monoclinic HfO₂, Co atom occupying a Hf lattice site, M_tot = 4 μ_B at q = -1, M_tot = 3 μ_B at q = -2 by r2SCAN meta-GGA (remark: from an extrapolated curve; such barriers missed their lab check, and real ones can be far lower) -> classical capture barrier from the configuration-coordinate curves (electron capture at charge -1) 1.09 eV
4H-SiC, Si monovacancy neighboring a F atom occupying a C lattice site, Si_h–C_k site pair, total magnetization 1 μ_B (q = +2) and 2 μ_B (q = +1) by DD-r2SCAN (remark: may be a broken-symmetry spin state; such barriers missed their lab check, and real ones can be far lower) -> classical capture barrier from the configuration-coordinate curves (hole capture at charge +1) 0.42 eV, Marcus capture barrier (hole capture at charge +1) 0.40 eV
InGaZnO₄ (space group P2/m, #10), Co atom occupying a Ga lattice site, no cation disorder, net spin moment per supercell 4 μB in charge state 0 and 3 μB in charge state -1 by HISS (remark: such barriers missed their lab check, and real ones can be far lower) -> classical capture barrier from the configuration-coordinate curves (electron capture at charge 0) 0.08 eV, Marcus capture barrier (electron capture at charge 0) 0.08 eV, classical capture barrier from the configuration-coordinate curves (hole capture at charge -1) 0.29 eV, Marcus capture barrier (hole capture at charge -1) 0.27 eV
Si, Sb–vacancy pair, M_tot = 0 μ_B at q = +1, M_tot = 1 μ_B at q = 0 by HISS (remark: the spin is unsure; such barriers missed their lab check, and real ones can be far lower) -> classical capture barrier from the configuration-coordinate curves (hole capture at charge 0) 0.06 eV, Marcus capture barrier (hole capture at charge 0) 0.04 eV
GaN, N monovacancy neighboring a Li atom occupying a Ga lattice site, N↑ − N↓ equivalent to 1 μB at q = 0 and 0 μB at q = -1, higher-lying local minimum at q = -1 by HISS (remark: one charge is never the lowest (negative U); from an extrapolated curve; such barriers missed their lab check, and real ones can be far lower) -> classical capture barrier from the configuration-coordinate curves (hole capture at charge -1) 0.13 eV
alpha-quartz SiO2 (space group P3221), interstitial N, net spin 0 μB at charge +1 and 1 μB at charge 0 by r2SCAN meta-GGA (remark: such barriers missed their lab check, and real ones can be far lower) -> classical capture barrier from the configuration-coordinate curves (hole capture at charge 0) 0.01 eV, Marcus capture barrier (hole capture at charge 0) 0.00 eV
beta-Si₃N₄, Ir atom occupying a Si lattice site, M_tot = 1 μ_B at q = -4, M_tot = 0 μ_B at q = -5 by HISS (remark: an unsure charge correction; such barriers missed their lab check, and real ones can be far lower) -> classical capture barrier from the configuration-coordinate curves (electron capture at charge -4) 0.05 eV, Marcus capture barrier (electron capture at charge -4) 0.04 eV
HfZrO₄ (space group Pc, #7), Cu atom occupying a Hf lattice site, M_tot = 1 μ_B at q = -2, M_tot = 0 μ_B at q = -3 by HSE06 hybrid DFT (remark: such barriers missed their lab check, and real ones can be far lower) -> classical capture barrier from the configuration-coordinate curves (electron capture at charge -2) 0.14 eV, Marcus capture barrier (electron capture at charge -2) 0.04 eV
wurtzite AlN (space group P63mc), Sn on Al's site, net spin 1 μB at charge 0 and 0 μB at charge -1 by HISS (remark: one charge is never the lowest (negative U); one vibration describes it poorly; such barriers missed their lab check, and real ones can be far lower) -> classical capture barrier from the configuration-coordinate curves (electron capture at charge 0) 0.01 eV, Marcus capture barrier (electron capture at charge 0) 0.01 eV, Marcus capture barrier (hole capture at charge -1) 1.93 eV
α-Al2O3 (space group R-3c), P on Al's site, net spin 0 μB at charge +2 and 1 μB at charge +1 by HISS (remark: one charge is never the lowest (negative U); such barriers missed their lab check, and real ones can be far lower) -> classical capture barrier from the configuration-coordinate curves (hole capture at charge +1) 1.31 eV
InP, Ir atom occupying an In lattice site, M_tot = 2 μ_B at q = 0, M_tot = 3 μ_B at q = -1 by HISS (remark: the spin is unsure; such barriers missed their lab check, and real ones can be far lower) -> classical capture barrier from the configuration-coordinate curves (electron capture at charge 0) 0.23 eV, Marcus capture barrier (electron capture at charge 0) 0.23 eV, Marcus capture barrier (hole capture at charge -1) 0.96 eV
beta-Ga₂O₃, N atom occupying an O lattice site, O site in a shell of 3 Ga, mean radius 1.87 Å, charge states +1 and 0 with net moments of 0 μB and 1 μB respectively by r2SCAN meta-GGA (remark: a lower electronic state was found; the host also self-traps holes; such barriers missed their lab check, and real ones can be far lower) -> classical capture barrier from the configuration-coordinate curves (hole capture at charge 0) 0.39 eV
monoclinic ZrO2 (space group P21/c), W on Zr's site, net spin 1 μB at charge +1 and 2 μB at charge 0 by DD-r2SCAN (remark: from an extrapolated curve; such barriers missed their lab check, and real ones can be far lower) -> classical capture barrier from the configuration-coordinate curves (electron capture at charge +1) 0.39 eV